DFT results

| crystal | space group | case | functional | remark | result |
|---|---|---|---|---|---|
| TiCuAl5 | P4/mmm, tetragonal | - | EAM (force field) | doubtful: it relaxed to a cell whose proportions differ from the given one's by over 8% | lowest optical phonon frequency at Γ (imaginary shown as negative) 93.18 1/cm |
| Ba2ScO3 | Immm, orthorhombic | under uniaxial strain of +1.5% in the [001] direction, other dimensions fixed | r2SCAN | - | lowest optical phonon frequency at Γ (imaginary shown as negative) 80.66 1/cm |
| PbZn3O4 | P-4m2, tetragonal | - | r2SCAN | - | lowest optical phonon frequency at Γ (imaginary shown as negative) 14.15 1/cm |
| SnTaNbO6 | Cm, monoclinic | - | r2SCAN | - | lowest optical phonon frequency at Γ (imaginary shown as negative) -67.43 1/cm; direction-averaged optical dielectric constant 4.789; n_∞ (orientational average) 2.188 |
| Pd2CuSn4 | R-3m, rhombohedral | +0.8% equibiaxial strain in (10-10) | PBEsol | - | lowest optical phonon frequency at Γ (imaginary shown as negative) 52.25 1/cm |
| NiCuAl2 | Fm-3m, cubic | - | HSE06 | - | lowest optical phonon frequency at Γ (imaginary shown as negative) 138.8 1/cm |
| Heusler Co2MnGa | - | - | PBEsol | - | lowest optical phonon frequency at Γ (imaginary shown as negative) 233.5 1/cm |
| PbZn3S2Te2 | R3m | on the lattice of CdZn3S2Te2 | PBEsol | - | lowest optical phonon frequency at Γ (imaginary shown as negative) -25.00 1/cm |
| RuPtAl2 | P4/mmm, tetragonal | - | PBEsol | - | lowest optical phonon frequency at Γ (imaginary shown as negative) 134.6 1/cm |
| Al4AuCu | I422 | - | PBEsol | - | lowest optical phonon frequency at Γ (imaginary shown as negative) 86.95 1/cm |
| Ba2CdWO6 | I4/m | - | PBEsol | doubtful: two programs disagree under PBEsol | lowest optical phonon frequency at Γ (imaginary shown as negative) 39.13 1/cm |
| RbCsSc2Se4 | P-6m2 | - | PET-MAD-S 1.6 (machine-learned potential) | - | lowest optical phonon frequency at Γ (imaginary shown as negative) 41.29 1/cm |
| Cs3WO3F3 | R3, rhombohedral | - | PBEsol | - | lowest optical phonon frequency at Γ (imaginary shown as negative) 42.52 1/cm; direction-averaged optical dielectric constant 2.770; n_∞ (orientational average) 1.664; birefringence Δn (n_e − n_o) -0.063 |
| Pb6SSe3Te2 | Pmm2, orthorhombic | - | SevenNet-0 (machine-learned potential) | - | lowest optical phonon frequency at Γ (imaginary shown as negative) -61.90 1/cm |
| ZrTaSi | I4/mmm, tetragonal | sheared by +1.5% between the [001] and [100] axes | HSE12 | - | lowest optical phonon frequency at Γ (imaginary shown as negative) 139.9 1/cm |
| Rh6CuNiAl4 | I4/mmm, tetragonal | -1.5% equibiaxial strain in (100) | r2SCAN | - | lowest optical phonon frequency at Γ (imaginary shown as negative) 83.46 1/cm |